First-principles data

Formula	Symmetry	System	Functional	Remark	Result
the aqueous oxidation of the Si-Si bond of SiF3-Si(SiH3)2GeH3 (a cluster model of SiGe) by HO2⁻	-	3 further explicit waters, etchant at 1 mol/L, multistep oxidation	r²SCAN-D4/SMD//B3LYP-D4	this method missed its lab check; no saddle was found, so a constrained structure stands in for it	G_rel of the 1st TS (forming Si–O bond, 25 °C, zero at separated reactants) 24.0 kJ/mol
monoclinic ZrO2	P2_1/c, no. 14	Pt substituting for Zr, charge -1, spin 1/2, about C1 symmetry, nucleus: O with 1 Pt at 1.98 Å and 2 Zr at 2.02 to 2.15 Å, 1.98 Å from the atom with the most spin	HSE	this charge is never the stable one	principal component of A(¹⁷O) with the smallest absolute value -5.66 MHz; ¹⁷O principal hyperfine coupling constant (middle by magnitude) -5.98 MHz; ¹⁷O A-tensor eigenvalue of largest magnitude -12.2 MHz; core correction A1c to the ¹⁷O Fermi-contact hyperfine coupling 1.12 MHz
hydroxylated (0001) surface of wurtzite ZnO with 5.6 bridging OH groups per nm²	-	surface Zn atom (bonded to 4 O; 1.1 Å below the adsorbate-free surface's top heavy atom; one of 3 alike) beside reacted AlCl3 (split into AlCl2 (on O and Zn) and Cl (on Zn)), areal coverage of 0.92 per square nanometer	r²SCAN ΔSCF on r²SCAN+rVV10 geometries	its lab check passed, but had no case like this; the slab has an unscreened polarization field; the slab's own field lowers the top's lines by roughly 0.2 eV against the substrate's; its calibration, in a metal, may not carry over; other products may be lower	binding energy Eb of the zinc 2p3/2 level with respect to the vacuum level of the surface without adsorbates (calibrated to one measured line) 1024.53 eV
diamond cubic Si	Fd-3m	Pt on Si's site next to Sn on Si's site, in its lowest form at each charge	HSE	-	relaxation volume in charge state -1 with the Fermi level at the valence band maximum 9.8 Å3; relaxation volume at charge -1, Fermi level at the bottom of the conduction band 12.6 Å3; minimum dE_f/dε over defect orientations for biaxial tensile strain in the (001) plane, q = -1, EF at the VBM -134 meV/%; (dE_f/dε_∥)_max over orientations, (001) biaxial strain, tension positive, q = -1, EF = E_VBM -46 meV/%; strain derivative of the defect formation energy for uniaxial stress along [110] (tensile strain positive), charge state -1, EF at the VBM, minimum over defect orientations -134 meV/%; max ∂E_form/∂ε for [110] uniaxial stress, tension positive, maximum taken over orientations, charge state q = -1, εF = VBM 9 meV/%
gaseous ZrCl3(hfac)	-	name: trichloro(hexafluoroacetylacetonato)zirconium	ωB97M-V//ωB97X-D3(BJ)	-	contribution of carbon 2p atomic orbitals to the molecular orbital holding the excess electron in the relaxed anion 64 %; contribution of oxygen 2p atomic orbitals to the molecular orbital holding the excess electron in the relaxed anion 21 %; contribution of zirconium 4d atomic orbitals to the molecular orbital holding the excess electron in the relaxed anion 5 %; contribution of fluorine 2p atomic orbitals to the molecular orbital holding the excess electron in the relaxed anion 4 %; rms radius of the anion orbital holding the extra electron after geometry relaxation 2.0 Å
Al(CH3)* on Al-terminated Ni2Al3(10-11)	-	-	r²SCAN+rVV10//rev-vdW-DF2	the same calculation in rev-vdW-DF2 missed its lab check	formation energy (reference species: Al(s), CH4(g), H2(g)) -0.01 eV
HfZrO4	Pc, no. 7	N substituting for O next to Mg substituting for Hf, polar orthorhombic phase, Hf and Zr in alternate (001) planes, charge +2, spin 1/2, on the O site with 2 Hf and 1 Zr at a mean 2.11 Å, about C1 symmetry, nucleus: Hf with 6 O at 2.06 to 2.24 Å and 1 N at 2.31 Å, 2.31 Å from the atom with the most spin	HSE	-	spin-up minus spin-down electron count in the atom's Voronoi cell 0.004 electrons; integrated d spin density inside the atomic PAW sphere 0.004 electrons
alpha-quartz SiO2	P3221	Ga on Si's site next to interstitial Cu, charge +1, spin 1/2, about C1 symmetry, nucleus: Si with 4 O at 1.59 to 1.64 Å, 2.82 Å from the atom with the most spin	r²SCAN on HSE06 geometries	the isotropic part lacks core polarization	²⁹Si isotropic hf coupling (Axx + Ayy + Azz)/3 3.88 MHz; ²⁹Si anisotropic hyperfine parameter b (with A∥ = a + 2b) 0.58 MHz
MoOCl4* → MoCl4* + O* step on Si-terminated t-MoSi2(112) at a N(CH3)2 precoverage of 3.2 nm⁻²	-	supercell area of 1.24 nm²	optB88-vdW//rev-vdW-DF2	the same calculation in rev-vdW-DF2 missed its lab check on clean surfaces' barriers; only an estimate, as no saddle converged; the top lies below the separated reactants or products	activation energy from the adsorbed reactant -0.01 eV; TS energy vs. gas-phase reactant -2.79 eV
the reaction SiBr3* → SiBr2* + Br* on Si-terminated HfSi(210) (axes b < c < a)	-	-	RPBE//rev-vdW-DF2	-	activation energy from the adsorbed reactant 0.05 eV
one N atom on free-standing monolayer h-BN with an O-substituted single B vacancy (its 3 rim atoms replaced by O)	-	at its most stable site	HSE06-D3(BJ) on r²SCAN+rVV10 geometries	bonds of the sheet break open; a lower state that displaces an atom of the sheet isn't counted	total magnetic moment 1 μ_B; theoretical electronic bandgap at the Gamma point (periodic sheet, 71 atoms) 3.21 eV
clean Si(001)-2×1 whose outermost atomic layer is As	-	neutral Sn atom on Si's site, 2.36 nm² supercell	r²SCAN+rVV10	-	⟨d(Sn–host)⟩ for Sn in atomic layer 2 2.61 Å; d̄(Sn–host), third layer, inter-row site 2.57 Å; mean host–Sn bond length for substitutional Sn in the fourth atomic layer between the dimer rows 2.56 Å; mean Sn–host bond length in the fourth atomic layer (under a dimer row) 2.50 Å; mean Sn-host bond distance (Sn in the 6th atomic layer) 2.53 Å; average Sn–host bond length, ninth atomic layer 2.53 Å
AlN(0001) with 3/4 ML of F (1 ML = one per top-layer Al atom)	-	surface Al atom (bonded to 3 N, and to Br of the adsorbate; 1.7 Å below the adsorbate-free surface's top heavy atom) beside reacted HBr (split into Br (on Al) and H (on F)), areal coverage of 1.00 per square nanometer	r²SCAN ΔSCF on r²SCAN+rVV10 geometries	its lab check passed, but had no case like this; the slab has an unscreened polarization field; the slab's own field lowers the top's lines by roughly 0.55 eV against the substrate's; other products may be lower	Al 2p3/2 binding energy shift relative to the substrate peak 0.26 eV; initial-state contribution to the substrate-referenced aluminum 2p3/2 binding-energy shift 0.20 eV
clean (110) surface of GaP	-	neutral As atom on P's site, 1.25 nm² supercell	rev-vdW-DF2//r²SCAN+rVV10	r2SCAN+rVV10 missed its lab check	E_seg (layer 6 → top layer), negative if favorable -0.31 eV; E(layer 2) − E(layer 6) -0.03 eV; E_seg(6→3), negative = favourable -0.04 eV; E_seg, 6th → 4th layer (negative if favorable) 0.00 eV
Ga vacancy near the GaAs(110)/HfO2 interface	-	in GaAs, 5.0 Å off interface 2, lower face (110) of GaAs against HfO2, bonded to 4 As	HSE	one site in one model	net magnetic moment (spin only) in charge state -3 0.00 μ_B; nearest As–As spacing across the vacancy for q = -3 3.42 Å
gas-phase dissociative electron attachment e⁻ + GaMe2(tBu) → GaMe(tBu)⁻ + CH3	-	-	CCSD(T)//ωB97X-D3(BJ)	not checked against measurements	thermochemical threshold at 0 K 2.02 eV
W/o-Hf0.5Zr0.5O2/W stack in short circuit ((001)-oriented Pca2_1 film, (110)-oriented metal)	-	8 cation planes thick, ordered alloy, bcc W strained to fit the film, abrupt single-domain model, polarization counted from cubic fluorite, with Mo in place of all the outermost cations and 1 O added for each outermost cation at its top interface, at the top electrode	spin-polarized r²SCAN+rVV10 on geometries relaxed without spin	the same calculation in r2SCAN+rVV10 missed its lab check; sensitive to spin; includes any change in the interface's bonding	change in electron barrier height on polarisation reversal (pointing away from the electrode minus towards it) 0.28 eV
Ga-Zn-O in the amorphous phase (Ga:Zn at. ratio 1:2)	-	O atom (bonded to 1 Ga and 3 Zn at 1.88 to 2.20 Å), melt-quench model no. 3, without defects	HSE06 on r²SCAN geometries	such values missed their lab check; a learned potential made the glass	¹⁷O quadrupole coupling C_Q (eQV_zz/h) 2.98 MHz
K-doped m-Hf0.5Zr0.5O2 (P21/c), 6.25 cat% K, with 4.69% compensating O vacancies	-	fully relaxed, single Hf15Zr15K2O61 SQS	r²SCAN+rVV10	not checked against measurements	theoretical band gap Eg (counting any defect levels) 4.06 eV
InP	-	antisite P on the In sublattice next to Cd substituting for In, charge -1, C1 symmetry, atom: the defect's P, with 3 P as neighbours	r²SCAN	-	highest single-atom vibrational wavenumber with all other atoms frozen 326 cm^-1; second-highest vibrational wavenumber from the single-atom partial Hessian (all other atoms frozen) 310 cm^-1; single-atom vibrational frequency in the softest direction with all other atoms frozen 226 cm^-1
2H-MoSe2	-	Cr interstitial	DD-RSH-CAM	a lower state may be missing; a less sure level; may be too deep; less sure for a partly filled d or f shell; this method missed its lab check	trap level Et − Ev (+1/0) 1.19 eV; trap depth Ec − Et (+1/0) 0.20 eV
alpha-Al2O3	R-3c	La on Al's site next to interstitial Cu, charge +3, spin 1, about C1 symmetry, nucleus: Cu with 6 O at 1.87 to 1.93 Å and 1 Al at 2.27 Å, part of the defect and with the most spin	r²SCAN on HSE06 geometries	transition-metal guests' couplings missed their lab check; much of the isotropic part may be the PAW potential's error; the orbital term is left out, and may be large	isotropic ⁶³Cu HFCC -247 MHz
SiHCl3* → SiCl3* + H* on Si-terminated ZrSi2(021) (c < a < b)	-	-	RPBE//rev-vdW-DF2	the reactant is unbound in this method, so this means little	activation energy from the adsorbed reactant 0.38 eV
gaseous PMe2Ph	-	name: dimethyl(phenyl)phosphine	binary-encounter-Bethe (BEB) theory on G0W0 levels//ωB97X-D3(BJ)	not checked against measurements	rate coefficient for ionization by electron impact (Maxwell–Boltzmann distribution, k_BT_e = 2 eV) 9.8e-16 m³/s; rate coefficient for ionization by electron impact (Maxwell–Boltzmann distribution, k_BT_e = 3 eV) 6.7e-15 m³/s; rate coefficient for ionization by electron impact (Maxwell–Boltzmann distribution, k_BT_e = 5 eV) 3.8e-14 m³/s; rate coefficient for ionization by electron impact (Maxwell–Boltzmann distribution, k_BT_e = 10 eV) 1.8e-13 m³/s
pseudomorphic Al0.25Ga0.75N layer on a GaN(0001) substrate	-	Ga atom (bonded to 4 N at 1.95 to 1.96 Å; 3.4 Å from the defect's centre; 4.2 Å into the Al0.25Ga0.75N from the interface at the Ga face (0001) of GaN) (the higher in binding energy of 2 such) at interstitial H (charge +1; 5.3 Å into the Al0.25Ga0.75N from the interface at the Ga face (0001) of GaN) in a stack	r²SCAN ΔSCF on HSE06 geometries	atoms' shifts narrowly missed their lab check; one small model of the interface; the alloy is an ordered stand-in; includes this model's interface dipole	EB(Ga 2p) − ⟨EB⟩(Ga 2p inside defect-free GaN) 0.42 eV
RuCl2(CO)3 adsorbed on NH-precovered Ru(0001) with 7.9 NH per nm²	-	supercell area of 1.02 nm²	optB88-vdW//rev-vdW-DF2	the same calculation in rev-vdW-DF2 missed its lab check on clean surfaces; the layer rearranges into a higher form than its reference, and a lower one may exist	chemisorption or physisorption energy (negative if bound) -3.34 eV
gaseous W(OMe)3	-	name: trimethoxotungsten	binary-encounter-Bethe (BEB) theory on G0W0 levels//ωB97X-D3(BJ)	not checked against measurements	total EI cross section (50 eV) 20.7 Å²; total EI cross section (70 eV) 21.8 Å²; total EI cross section (100 eV) 21.3 Å²; total EI cross section (200 eV) 17.1 Å²; total EI cross section (500 eV) 10.2 Å²; total EI cross section (1000 eV) 6.20 Å²
A-La2O3	-	vacancy on the O sublattice next to N substituting for O, charge 0, at a 4-fold site of O and a 6-fold site of O, Cs symmetry, atom: the defect's N, with 4 La as neighbours	r²SCAN	-	largest eigenvalue of the on-site force-constant matrix (all other atoms held fixed) 12.7 eV/Å²; on-site force constant along the intermediate principal axis (all other atoms fixed) 11.0 eV/Å²; on-site force constant along the softest direction (all other atoms fixed) 7.70 eV/Å²
Sb2Te3	-	Te PKA, tetradymite structure, recoiling atom with 3 Sb bonds, 140-atom supercell, 0 K, at the r2SCAN+rVV10 lattice, PKA moving along [0.09 0.91 -1 0.08], 16° from the nearest bond, trajectory line 0.8 Å from the Sb atom 2.9 Å ahead, single trajectory, PKA energy 17.2 eV	r²SCAN	not checked against measurements	stored defect energy after relaxation 1.11 eV
amorphous GeO2 with one added La atom	-	total charge +2, EF halfway between the band edges, sample mean over cells with the metal at each cell's lowest-energy site	HSE06 on r²SCAN geometries	not checked against measurements; a learned potential made the glass	solution energy relative to a free La atom -9.68 eV
CH3CH2I* dissociation to CH3CHI* and H* on the Mo(110) surface with 2.3 preadsorbed EtCp ligands per nm²	-	supercell area of 1.75 nm²	rev-vdW-DF2	a reactant or product has no intact minimum; further bonds break past the saddle	stretched C-H bond length in the TS geometry (bond breaking) 1.53 Å; transition-state imaginary-mode wavenumber with immobile slab atoms, sign dropped 1051 cm^-1; total net Bader charge of the adsorbed species in the TS geometry -0.51 e; ZPE correction to Ea,fwd -0.16 eV
ZrC	Fm-3m, no. 225	Sb solute, chemical potentials bounded by the elemental phases or spontaneous vacancy formation, competing compounds not considered	optB86b-vdW on r²SCAN geometries	the same calculation in r2SCAN missed its lab check	activation energy for C-vacancy-mediated diffusion at equilibrium under Zr-rich conditions, referenced to the most stable site 3.26 eV; activation energy for C-vacancy-mediated diffusion at equilibrium under C-rich conditions, referenced to the most stable site 4.94 eV